## near-interface As vacancy at Al₂O₃ on cation-terminated In₀.₅Ga₀.₅As(001), interface 2: lower cation-terminated In₀.₅Ga₀.₅As(001) against Al₂O₃, depth in In₀.₅Ga₀.₅As: 1.9 Å, nearest neighbors of site: 2 Ga + 2 In
hybrid DFT (HSE06) results
remark: one site in one model; a metastable level; the defect moves or rebonds away from this site; this method missed its lab check
+3/+2 trap level above the In₀.₅Ga₀.₅As valence band edge: 0.40 eV
E_C − E_t (+3/+2, In₀.₅Ga₀.₅As): 0.12 eV
(+3/+2) charge transition level above the a-Al₂O₃ VBM: 2.32 eV
energy from the +3/+2 transition level up to the amorphous Al₂O₃ CBM: 3.12 eV